## Li3ScB2O6 (P21/c, #14), As-on-O substitution (As_O) (site 3 of 3), 1 in 24
DD-RSH-CAM results
remark: doubtful
calculated maximum gap around the Fermi energy: 3.302 eV

## WMoGeSi3 (Cmcm), (010) surface, 11.9 Å film
r²SCAN+D3(BJ)+SOC results
surface formation energy: 2.69 J m⁻²

## HfTiSb (P4/nmm, #129), Sn-on-Sb substitution (Sn_Sb), 1 in 8
PET-OMAD-S (machine-learned potential) results
substitution energy: 0.40 eV

## Cd3ZnS4 (Amm2, #38), neutral missing Cd atom (v_Cd) (site 1 of 2), 32-atom cell, from the pure elements
DFT-r2SCAN results
defect formation enthalpy ΔHf: 4.41 eV

## SbAlTe3 (P21/m)
HSE12s results
calculated smallest direct gap: 0.237 eV

## Mg5Al9 (R-3m, #166), neutral missing Al atom (v_Al) (site 3 of 3), 56-atom cell, Mg-rich
DFT-r2SCAN results
remark: doubtful
defect formation enthalpy ΔHf: 0.57 eV

## La4Te7 (Cmm2, #35), neutral missing La atom (v_La), 33-atom cell
BEEF-vdW results
density of electronic states g(E) within roughly 0.4 eV on either side of the Fermi level: 0.321 states/eV per atom

## W3MoCrN5 (P3m1, #156), Ta-on-W substitution (Ta_W) (site 2 of 3), 1 in 12
r²SCAN+SOC results
substitution energy: -2.45 eV

## Ta2CS2, atomically thin sheet
N12 results
density of electronic states g(E) within roughly 0.4 eV on either side of the Fermi level: 0.274 states/eV per atom

## ZrSeTe (P21/m)
r²SCAN+D3(BJ) results
unit-cell parameter a: 6.590 Å
length of lattice vector b: 3.891 Å
unit cell dimension c: 6.734 Å
calculated density: 5.731 g/cm3
avg. NN distance rNN: 2.751 Å
conventional unit cell angle β: 91.76 degrees

## BaSr2Ca4 (P3m1, #156)
DFT-PBEsol results
C33: 35.09 GPa
C44: 6.64 GPa
Poisson's ratio (Voigt–Reuss–Hill average): 0.280
longitudinal sound velocity vl (polycrystalline): 3.124 km/s
polycrystalline transverse sound velocity: 1.728 km/s
Debye temperature from elastic wave velocities: 160.1 K

## PdIn (Pm-3m), Si substituting for Pd, 1 in 16
MACE-MPA-0 (machine-learned potential) results
substitution energy: 2.43 eV

## Rb2MnBr4 (I4/mmm), Cs substituting for Rb, 1 in 8
DFT-HSE06 results
remark: doubtful: it includes the strain energy of another functional's geometry
substitution energy: -0.13 eV

## RuCoNi (I4mm, #107)
r²SCAN+rVV10 results
density of electronic states g(E) within roughly 0.2 eV on either side of the Fermi level: 1.074 states/eV per atom
⟨vF⟩: 3.342 10⁵ m/s
spin polarization near the Fermi level: -13.82 %
maximum spin magnetic moment on a single atom: 1.997 μ_B

## HgZn2S3 (Fdd2, #43), (010) surface plane, 17.6 Å film
PBEsol+D3(BJ) results
remark: doubtful: it includes the strain energy of another functional's geometry
surface formation energy: 0.62 J m⁻²

## In2SnSe (I-42d), (110) surface, 9.0 Å film
DFT (LDA) results
electron affinity χ: 4.17 eV